1. Lu3GaO6 (Cmc21, no. 36): DFT-LDA static dielectric constant ε_0 13
2. rubidium hexafluorotantalate (Fm-3m, no. 225): r²SCAN static dielectric constant ε_0 3
3. beta-manganese dioxide (P42/mnm, no. 136): PBEsol+U static dielectric constant ε_0 24 [lab value: static permittivity = 12.8 (pyrolusite)]
4. Lu3ScO6 (R-3, no. 148): HSE static dielectric constant ε_0 12
5. 1T'''-MoS2 (P31m): r2SCAN+D4 static dielectric constant ε_0 24 [lab value: MoS2 (2H, P63/mmc): static permittivity = 15.4 (in the basal plane, infrared reflectivity)]
6. RbPbSb (Imm2, no. 44): r2SCAN+rVV10 static dielectric constant ε_0 22
7. aluminum oxychloride (Pmmn, no. 59): HSE06+D3 static dielectric constant ε_0 6
8. thallium hexafluorosilicate (Fm-3m, no. 225): r2SCAN+rVV10 static dielectric constant ε_0 10
9. AlHTe (Pmn21, no. 31): HSE static dielectric constant ε_0 7
10. beryllium carbonate (I-4, no. 82): r²SCAN static dielectric constant ε_0 4 [lab value: BeCO3 (phase not stated): static permittivity = 9.7 (291 K, at 2 MHz)]
11. NaSi2BO6 (C2, no. 5): r²SCAN static dielectric constant ε_0 5
12. cesium magnesium hexacyanoferrate(II) (Fm-3m, no. 225): r2SCAN+rVV10 static dielectric constant ε_0 8